DFT results

When AgNiCl$_3$ (R3c, No. 161) is calculated with r2SCAN+U, the E$_{form}$ is -0.81 eV per atom.

When LiGd$_4$O$_2$N$_3$ (C2/m, No. 12) is calculated with r2SCAN meta-GGA, the E$_{form}$ is -2.25 eV per atom.